Computed values

With r²SCAN, we obtain for B_i diffusion in vanadium (space group #229) (rate-limiting transition state for 3D diffusion, B adjacent to 8 V) (remark: run without spin, though r2SCAN would give the crystal moments) a vibrational energy ħω of B in the fixed host (lower of two modes across the path) of 83 meV and a vibrational energy ħω of B in the fixed host (higher of two modes across the path) of 83 meV.
With r²SCAN, we obtain for interstitial B in AuAl2 (space group Fm-3m) (most stable site, B takes a site of Au and pushes that atom out, B next to 8 Al, host Au displaced off the lattice sites) a vibrational energy ħω of B in the fixed host (lowest of three modes) of 40 meV, a vibrational energy ħω of B in the fixed host (middle of three modes) of 40 meV and a vibrational energy ħω of B in the fixed host (highest of three modes) of 43 meV.